DFT results

At the DFT-r2SCAN level, Pd5Zn2P (palladium zinc phosphide) (space group No. 55) shows a colour CIELAB (L*) of 80, a colour CIELAB (a*) of -2, a colour CIELAB (b*) of 6 and a colour CIELAB (C*) of 6.

According to DFT-r2SCAN, Ti2VPdN (titanium vanadium palladium nitride) (space group No. 123) has a colour CIELAB (L*) of 80, a colour CIELAB (a*) of -2, a colour CIELAB (b*) of 2 and a colour CIELAB (C*) of 3.